Simulation summary

r2SCAN meta-GGA gives a (1 1 1)-oriented surface of Na$_4$Si$_{23}$ in Pm-3n, no. 223 (terminated by Si over Na and 3 Si and, on the other side, terminated by Si over 3 Si) an averaged surface energy E$_{surf}$ of 0.84 J m-2 and a mean direction-averaged surface stress (tensile positive) of -0.2 N/m. r2SCAN meta-GGA gives a (0001)-oriented surface of ZrV$_2$ in P6$_3$/mmc, no. 194 (terminated by Zr over V and, on the other side, terminated by 3 V over Zr) an averaged surface energy E$_{surf}$ of 2.21 J m-2 and a mean direction-averaged surface stress (tensile positive) of -0.4 N/m. r2SCAN meta-GGA predicts that a (2 0 -1)-oriented surface of La$_2$Y$_3$Pd$_2$ in C2/m, no. 12 (terminated by La over La and, on the other side, terminated by Y over Pd) has an averaged surface energy E$_{surf}$ of 0.90 J m-2 and a mean direction-averaged surface stress (tensile positive) of 0.4 N/m. r²SCAN+rVV10 predicts that a (0001)-oriented surface of La$_8$IrSe$_4$S$_3$ in R-3m, no. 166 (terminated by half a layer of Se over 4 La) has an averaged surface energy E$_{surf}$ of 1.30 J m-2 and a mean direction-averaged surface stress (tensile positive) of -0.1 N/m. r2SCAN meta-GGA predicts that a (1 0 1)-oriented surface of Fe$_6$GaSi in P4/mmm, no. 123 (terminated by 2 Fe over 2 Fe and GaSi and, on the other side, terminated by 2 Fe over GaSi) has an averaged surface energy E$_{surf}$ of 2.32 J m-2 and a mean direction-averaged surface stress (tensile positive) of 1.2 N/m. r²SCAN+U+rVV10 predicts that a (10-11)-oriented surface of CsNiI$_3$ in P6$_3$/mmc, no. 194 (terminated by half a layer of I over Ni and, on the other side, terminated by half a layer of I over CsI) has an averaged surface energy E$_{surf}$ of 0.25 J m-2 and a mean direction-averaged surface stress (tensile positive) of 0.2 N/m. r2SCAN meta-GGA predicts that the (101) surface of ZrTi3Cu2 in P4mm (ending in half a plane of Cu over Cu and ZrTi and, on the other side, ending in half a plane of Cu over 2 Ti) has an averaged surface energy E$_{surf}$ of 2.21 J m-2 and a mean direction-averaged surface stress (tensile positive) of 2.1 N/m. r²SCAN+rVV10 gives a (1 0 3)-oriented surface of LaScSb in I4/mmm, no. 139 (terminated by Sc over Sb and, on the other side, terminated by Sb over La) an averaged surface energy E$_{surf}$ of 1.19 J m-2 and a mean direction-averaged surface stress (tensile positive) of 1.0 N/m. r2SCAN meta-GGA predicts that the (01-12) surface of Ti3Ru4Zn in R-3m (ending in TiZn over 2 Ru and, on the other side, ending in 2 Ru over 2 Ti) has an averaged surface energy E$_{surf}$ of 2.91 J m-2 and a mean direction-averaged surface stress (tensile positive) of 2.5 N/m. r2SCAN meta-GGA gives the (101) surface of SrRu2SiP in I4mm (ending in half a plane of Sr over Ru and Si and, on the other side, ending in half a plane of Sr over Ru and P) an averaged surface energy E$_{surf}$ of 1.85 J m-2 and a mean direction-averaged surface stress (tensile positive) of 1.5 N/m. r2SCAN meta-GGA gives the (011) surface of Ni2GeSi in Pmc21 (ending in Ge over Ge and 2 Ni and, on the other side, ending in Si over Si and 2 Ni) an averaged surface energy E$_{surf}$ of 1.70 J m-2 and a mean direction-averaged surface stress (tensile positive) of 3.0 N/m. r2SCAN meta-GGA gives a (1 1 0)-oriented surface of CuGaSeS in I2$_1$2$_1$2$_1$, no. 24 (terminated by CuGaSe$_2$ over CuGaS$_2$ and, on the other side, terminated by CuGaS$_2$ over CuGaSe$_2$) an averaged surface energy E$_{surf}$ of 0.47 J m-2 and a mean direction-averaged surface stress (tensile positive) of 0.5 N/m. r²SCAN+U gives the (013) surface of Ag2MgFeF7 in Imma (ending in 2 F over F and, on the other side, ending in 2 F over 2 F and AgMg2Fe) an averaged surface energy E$_{surf}$ of 0.57 J m-2, an occupied surface-state energy relative to the VBM of 0.56 eV, a depth of empty surface states below the conduction band minimum of 0.24 eV and a mean direction-averaged surface stress (tensile positive) of 0.6 N/m. r2SCAN meta-GGA gives the (10-12) surface of DyAgPb in P63mc (ending in Ag over Pb and, on the other side, ending in Pb over Dy2Ag) an averaged surface energy E$_{surf}$ of 1.02 J m-2 and a mean direction-averaged surface stress (tensile positive) of 1.0 N/m. r2SCAN meta-GGA predicts that the (001) surface of BaAuSn3 in I4mm (ending in Ba over Sn and, on the other side, ending in Au over 2 Sn) has an averaged surface energy E$_{surf}$ of 0.64 J m-2 and a mean direction-averaged surface stress (tensile positive) of -0.4 N/m. r2SCAN meta-GGA gives a (1 0 1)-oriented surface of ScMn$_2$Ga$_5$ in I4/mmm, no. 139 (terminated by Ga over Mn and, on the other side, terminated by Ga over Ga and Mn) an averaged surface energy E$_{surf}$ of 1.25 J m-2 and a mean direction-averaged surface stress (tensile positive) of 1.0 N/m.